DFT results

r²SCAN run on RhNiFe6 in Cmmm finished: volume = 12 A^3/atom